Calculated properties

r2SCAN meta-GGA gives a neutral Sb self-interstitial in BaIrSbO6 (space group P312) (27-atom supercell, elemental reference states) (remark: doubtful) a defect formation enthalpy ΔHf of -1.89 eV.

DFT (PBEsol) gives CaZn2GaSi (space group I-4m2) an electronic density of states near the Fermi level (within about 0.4 eV) of 0.248 states/eV per atom.

DFT (PBEsol) predicts that Ni3Ga2Al (space group P-3m1) has a V/N of 11.8 Å³ per atom.

HSE06 hybrid DFT gives a Sb atom occupying a Ti lattice site in L12 TiPd3 (space group Pm-3m) (1-in-8 replacement) (remark: doubtful: the average over energy may be far from the value at the Fermi level itself, and can even change the other way) an electronic density of states near the Fermi level (within about 0.4 eV) of 0.234 states/eV per atom.

DFT-LDA gives a (10-10) film of CoNiGe (with a thickness of about 11 Å, orientation given in the ordered crystal's own axes) a work function Φ of 5.18 eV.

DFT (PBEsol) gives Pt9ZnIn2 (space group P4/mmm) a lattice parameter along the a axis of 3.962 angstrom and a unit-cell parameter c of 11.82 angstrom.

r2SCAN meta-GGA gives a Pt atom occupying an Ir lattice site in CaIrO3 (space group P6_322) (1-in-6 replacement) an electronic density of states near the Fermi level (within about 0.4 eV) of 0.322 states/eV per atom.

BEEF-vdW predicts that a neutral interstitial H atom in CaAu2 (space group Imma) (cell size N_atoms = 24) has an electronic density of states near the Fermi level (within about 0.4 eV) of 0.327 states/eV per atom.

PET-OMAD-S (machine-learned potential) gives Sc2AgGa (space group P4/mmm) a V/N of 18.8 Å³ per atom.

r2SCAN meta-GGA predicts that a neutral Al self-interstitial in YGa4Al (space group Pmma) (48-atom supercell, elemental reference states) (remark: doubtful: it includes the strain energy of another functional's geometry) has a defect formation enthalpy ΔHf of 0.00 eV.

Stillinger-Weber (force field) predicts that HgZnSeTe (space group Pmn21) has a frequency of the lowest Γ-point optical mode (negative values denote imaginary frequencies) of 41.75 cm⁻¹.

AM05 predicts that a neutral Al-on-Pu antisite in PuAl2 (space group Fd-3m) (24-atom cell) (remark: doubtful: the moment doesn't fit the electron count, so bands are partly filled on this k-mesh) has a total spin magnetic moment of the cell of 5.894 μ_B and a largest on-site spin moment of 5.015 μ_B.

r2SCAN-L predicts that a sheet of Cu2CrS4 (space group I-42m) (layer count 3) has an EA of 5.15 eV.

r2SCAN meta-GGA predicts that a neutral Sr monovacancy in Sr2TiOsO6 (space group Fm-3m) (40-atom supercell, elemental reference states) (remark: doubtful) has a defect formation enthalpy ΔHf of 5.49 eV.

r2SCAN meta-GGA predicts that the Nb6MoCr (100) surface (space group I4/mmm) (9.0 Å thick) (remark: doubtful: the cells may be in different spin or electronic states, so their differences needn't come from the stated change) has a work function Φ of 4.47 eV.

DFT (PBEsol) predicts that the Pb4SnS5 (110) surface (space group I4/m) (6.6 Å thick) has a surface formation energy of 0.35 J/m².